Crystal; Case; Method; Remark; IR intensity per cell from the dynamic dipole normal to the surface [km/mol]
SiO2 (amorphous, surface OH: 4.1 nm⁻²); "band of the rock of CH3 bonded to C (mixed with the N-C stretch of CH2 bonded to C and N; C-C stretch of CH3 bonded to C; the 2nd highest in wavenumber of 3 such; one mode per cell) at the reacting site before the step O-H* + O-Hf(NEtMe)3* → (O)2Hf(NEtMe)2* + HNEtMe (earlier: Hf(NEtMe)4 binds at O-H and loses NEtMe as HNEtMe), slab model with a cell area of 1.5 nm²"; rev-vdW-DF2; "not checked against measurements; one small patch, and a learned potential made the glass"; 1.8